PET-OMat-S (machine-learned potential) run on InGa2AlP4 [P3m1, #156], point defect Pb_{In}, substituted fraction x = 1/4 finished: substitutional energy = 1.36 eV
r2SCAN run on K2InBiBr6 [R3, #146], point defect Cd_{In}, substituted fraction x = 1/4 (remark: doubtful) finished: substitutional energy = 0.59 eV